TlSbPBr (11-20) surface in R3m, rhombohedral, 4.0 Å film
functional: PBEsol
ionization energy: 4.7 eV

SiTe2 in I-42d, (110) surface, 15.5 Å film
functional: PBEsol
ionization energy: 5.4 eV

NaCl (110) surface, 9.9 Å film
functional: PBE
ionization energy: 6.2 eV
expt.: NaCl (Fm-3m): ionisation energy = 8.54 eV (photoelectric threshold)

YScN2 (010) surface in C2/m, monoclinic, 8.3 Å film
functional: LDA
ionization energy: 2.8 eV

In4Br3Cl, sheet
functional: PBE
remark: doubtful
ionization energy: 4.9 eV

GaAl2As3 (100) surface in I-4m2, tetragonal, 6.0 Å film
functional: PBE
ionization energy: 5.2 eV

Sb2SeTe2 in R3m, rhombohedral, freestanding sheet, 1 layer
functional: HSE06@PBE
remark: doubtful
ionization energy: 5.0 eV

GaAl2P2As (010) surface in Imm2, orthorhombic, 7.8 Å film
functional: PBEsol
ionization energy: 5.5 eV

NaO3Br (001) surface in P213, cubic, 10.0 Å film
functional: PBEsol
ionization energy: 6.8 eV

Sb2S3, freestanding sheet
functional: PBE
ionization energy: 6.1 eV

SnPtS2Se2 in C2/m, monoclinic, freestanding sheet, 1 layer
functional: PBE+D3(BJ)
ionization energy: 5.4 eV

AlOCl in Pmmn, orthorhombic, freestanding sheet, 2 layers
functional: PBE+D3(BJ)
ionization energy: 7.9 eV

chalcopyrite ZnSiP2 (110) surface in I-42d, tetragonal, 7.6 Å film
functional: PBE
ionization energy: 5.5 eV

Hg3O2Cl2 (010) surface in P21/c, monoclinic, 10.6 Å film
functional: HSE06@PBE
remark: doubtful: the cells may differ in a second way, such as a distortion that only some of them made, so their differences needn't come from the stated change
ionization energy: 8.1 eV

CaZnF4 in Cmmm, (010) surface, 3.5 Å film
functional: PBE0@PBE
ionization energy: 8.9 eV

vacancy-ordered double perovskite Rb2TiCl6 in Fm-3m, (111) surface, 5.9 Å film
functional: PBEsol
ionization energy: 6.6 eV